DFT results

AM05 gives Li2AuGe (F-43m) a theoretical band gap of 0.00 eV. DFT (r2SCAN) gives Ga₅AlN₆ (R3) a theoretical band gap of 2.71 eV. optB88-vdW gives BP (P63/mmc) a theoretical band gap of 0.00 eV. Experimentally, BP (adamantine, F-43m) has a band gap of 2.0 eV (300 K). DFT (PBE) predicts that Au₃Cu₃In₂Sn (P3m1) has a theoretical band gap of 0.00 eV. hybrid DFT (HSE06) predicts that ordered CdSe₀.₂₅Te₀.₇₅ (P1) (Cm order with 42% unlike pairs) has a theoretical band gap of 1.36 eV. DFT (PBEsol) predicts that HfSn3O8 (C2/m) (+2.4% biaxial strain in the (001) plane) has a theoretical band gap of 1.69 eV. hybrid DFT (HSE06) gives AlIn2Ga3As6 (P31m) (+1.5% shear strain between [11-20] and [0001]) (remark: doubtful: the step to a band edge, which was taken from another method's bands, may not hold here) a theoretical band gap of 0.90 eV. DFT (PBE) gives Pt₂NiCd (C2/m) (+1% biaxial strain in the (010) plane) a theoretical band gap of 0.00 eV. WC predicts that zinc-blende GeC (F-43m) has a theoretical band gap of 1.69 eV. HSE06@PBE predicts that PbSe (lead selenide) (F4̄3m) has a theoretical band gap of 1.00 eV. Measurements on PbSe (phase not stated) find a band gap of 0.26 eV (300 K, thermal band gap). HSE06+D3(BJ) gives CdZnO2 (Pmc21) (P1 order with 67% unlike pairs) a theoretical band gap of 1.55 eV. DFT (r2SCAN) predicts that rhombohedral BiAlO₃ (R3c) has a theoretical band gap of 3.45 eV. mBJ gives Cd₅MgS₅Se (P3m1) (at 0.5 GPa) a theoretical band gap of 2.25 eV. PBE+D3(BJ) predicts that ordered Mg₀.₅Zn₀.₅Cl₂ (C2/m) has a theoretical band gap of 4.39 eV. PBE0@PBE predicts that GaAlB2N4 (Cm) (-3% uniaxial strain along [001]) has a theoretical band gap of 6.09 eV. PBE+D3(BJ) gives In₂GaP₂As (P3m1) a theoretical band gap of 0.32 eV.